DFT results

Q: What does hybrid DFT (HSE06) give for ordered Cs0.5Rb0.5ZnP(11-20) (P-3m1) (film thickness 6.1 Å)?
A: The electron affinity is 2.11 eV.

Q: What does DFT (r2SCAN) give for FrNa2SbS4(1 0 0) (I-42m) (film thickness 7.3 Å)?
A: The electron affinity is 3.30 eV.

Q: What does DFT (r2SCAN) give for rock salt tin telluride(11-20) (Fm-3m) (film thickness 8.9 Å)?
A: The electron affinity is 3.93 eV.
Measurements on SnTe (Fm-3m) find an electron affinity of 4.2 eV (8e+20 carriers per cm³, from Al-Al2O3-SnTe junction, tunnelling).

Task: estimate the DFT (PBEsol) result for KNa2P(0 1 0) (Pmmn) (film thickness 12.8 Å).
Answer: electron affinity 2.27 eV

Task: estimate the HSEsol result for the (100) surface of Cd4HgSe5 (I-4m2) (6.5 Å film).
Answer: electron affinity 4.11 eV

Task: estimate the HISS result for K2PtCl6-type potassium hexachlorotitanate(1 1 1) (film thickness 22.5 Å).
Answer: electron affinity 4.08 eV

Q: What does DFT (r2SCAN) give for the (010) surface of Cs2PdBi2 (Cmcm) (15.1 Å film)?
A: The electron affinity is 1.68 eV.

Q: What does optB88-vdW give for the (100) surface of HfAuN (I4/mmm) (3.9 Å film)?
A: The electron affinity is 3.94 eV.

Task: estimate the DFT (LDA) result for ordered Hg0.5Zn0.5S0.5Se0.5(0 1 0) (Pm) (film thickness 14.1 Å).
Answer: electron affinity 4.95 eV

Q: What does DFT (PBEsol) give for Li2TlAsS4(1 0 0) (I-42m) (film thickness 13.2 Å)?
A: The electron affinity is 4.54 eV.

Q: What does hybrid DFT (HSE06) give for a (100)-cut slab of BeTl2SiTe4 (ca. 8 Å thick, in the ordered crystal's own setting, outermost Te sites occupied by Se)?
A: The electron affinity is 4.88 eV.

Q: What does DFT (PBEsol) give for the (100) surface of HfS (I41md) (11.8 Å film)?
A: The electron affinity is 4.20 eV.